r²SCAN with the gap of HSE06, with independent particles gives MgLi2Si (P-43m) a thin-film extinction coefficient (k) at λ = 193 nm of 2.16 and a film RI at 193 nm of 0.47.

r²SCAN, with independent particles predicts that Sc4LaTe6 (Cmcm) has a thin-film extinction coefficient (k) at λ = 193 nm of 1.98, a film RI at 193 nm of 1.70 and a thickness giving an optical density (OD) of 3 at a wavelength of 193 nm of 54 nm.